DFT results

r2SCAN+rVV10 predicts that Fm-3m Au(100) on Pa-3 RuS2(100) has a minimum distance across the interface d_min of 2.39 Å and an interfacial dipole energy of 0.576 eV.
r2SCAN+rVV10 gives As2S3(010) (P21/c) grown on BaSnO3(110) (Pm-3m) an ideal work of separation of 0.731 J/m2, a minimum distance across the interface d_min of 1.86 Å and an interfacial dipole energy of 0.178 eV.
r2SCAN+rVV10 with HSE06 band edges predicts that CaGeN2(001) (I-42d) on a CoAsS(010) (Pca21) substrate has a valence-band offset (film minus the substrate) of -0.633 eV and a conduction-band offset (film minus the substrate) of 1.59 eV.
r2SCAN+rVV10 with HSE06 band edges predicts that Pn-3m Ag2O(100) on P-3m1 BaMg2Bi2(10-11) has a valence-band offset (film minus the substrate) of -1.31 eV and a conduction-band offset (film minus the substrate) of -0.850 eV.
r2SCAN+rVV10 gives CdSe(100) (F-43m) grown on ZnGa2O4(100) (Fd-3m), fit 2 a minimum distance across the interface d_min of 2.29 Å and an interfacial dipole energy of 0.780 eV.
r2SCAN+rVV10 predicts that Fm-3m Pt(111) on P4/mmm NbIr(101) has an ideal work of separation of 5.44 J/m2, a minimum distance across the interface d_min of 2.71 Å and a work function of the film minus that of the substrate of 1.43 eV.
r2SCAN+rVV10 with HSE06 band edges predicts that Al2O3(0001) (R-3c) on a MgPdF6(0001) (R-3) substrate, fit 2 has a valence-band offset (film minus the substrate) of 2.16 eV and a conduction-band offset (film minus the substrate) of 6.12 eV.
r2SCAN+rVV10 with HSE06 band edges predicts that F-43m CdTe(110) on F-43m ScAuSn(110) has a valence-band offset (film minus the substrate) of -1.47 eV and a conduction-band offset (film minus the substrate) of -0.332 eV.
r2SCAN+rVV10 gives LaTe(100) (Fm-3m) grown on MgWO4(11-1) (P2/c) (remark: this method failed a lab check: work of separation) an ideal work of separation of 1.21 J/m2.
r2SCAN+rVV10 predicts that Au(111) (Fm-3m) grown on BaCO3(100) (Pnma) has a minimum distance across the interface d_min of 2.50 Å and an interfacial dipole energy of 0.684 eV.
r2SCAN with HSE06 band edges gives Ti5Si3 on Si(001) (remark: this method failed a lab check: a barrier's change on adding atoms) a Φ_Bn of 0.264 eV and a Φ_Bp of 0.855 eV.
r2SCAN+rVV10 gives Fm-3m AgBr(100) on F-43m AlAs(100) an ideal work of separation of 0.992 J/m2, a minimum distance across the interface d_min of 2.59 Å and an interfacial dipole energy of -1.38 eV.
r2SCAN+rVV10 gives Im-3m V(100) on Ibam Na3AgO2(110) (remark: this method failed a lab check: work of separation) an ideal work of separation of 1.64 J/m2.
r2SCAN+rVV10 gives Pm-3m TmTl(110) on P-4m2 CdZnTe2(100) [zincblende (110)] a minimum distance across the interface d_min of 2.82 Å and an interfacial dipole energy of -0.183 eV.
r2SCAN+rVV10 gives SrMg(110) (Pm-3m) grown on WC(10-10) (P-6m2) an ideal work of separation of 2.60 J/m2, a minimum distance across the interface d_min of 2.35 Å and a work function of the film minus that of the substrate of -2.62 eV.
r2SCAN+rVV10 predicts that MoSe2(0001) (P63/mmc) grown on Ca3GeO(110) (Imma) has an ideal work of separation of 0.635 J/m2, a minimum distance across the interface d_min of 2.67 Å and an interfacial dipole energy of 1.67 eV.
r2SCAN+rVV10 with HSE06 band edges predicts that P4/mmm TiAlN2(001) [rock salt (100)] on Pmn21 Ag3PS4(100) (remark: this method failed a lab check: a barrier's change between two metals on one substrate) has a Φ_Bn of 0.523 eV and a Φ_Bp of 1.77 eV.
r2SCAN+rVV10 predicts that MoO2(010) (P21/c) grown on Bi2Se3(0001) (R-3m) (remark: this method failed a lab check: work of separation) has an ideal work of separation of 0.222 J/m2.
r2SCAN+rVV10 with HSE06 band edges predicts that YScO3(100) (Pnma) on a BaSrTi2O6(100) (I4mm) [perovskite (110)] substrate has a valence-band offset (film minus the substrate) of -0.224 eV and a conduction-band offset (film minus the substrate) of 2.77 eV.
r2SCAN+rVV10 predicts that Fm-3m Pd(100) on Fm-3m ScS(100) has an ideal work of separation of 2.82 J/m2, a minimum distance across the interface d_min of 2.33 Å and a work function of the film minus that of the substrate of 2.47 eV.
r2SCAN+rVV10 predicts that NiGe(001) (Pnma) grown on Cu2CdSnS4(001) (I-42m) (remark: this method failed a lab check: work of separation) has an ideal work of separation of 0.969 J/m2.
r2SCAN+rVV10 predicts that Fm-3m Al(111) on Fm-3m SrTe(100) (remark: this method failed a lab check: work of separation) has an ideal work of separation of 0.571 J/m2.
r2SCAN+rVV10 predicts that RhTe(10-10) (P63/mmc) grown on Cu(110) (Fm-3m) has an ideal work of separation of 1.68 J/m2, a minimum distance across the interface d_min of 2.41 Å and a work function of the film minus that of the substrate of 0.247 eV.
r2SCAN+rVV10 predicts that the 2D heterostructure WSi2N4/BiBrTe has an interlayer adhesion energy of 14.7 meV/Å^2, an interlayer distance d of 3.52 Å and an interface dipole potential step of -0.132 eV.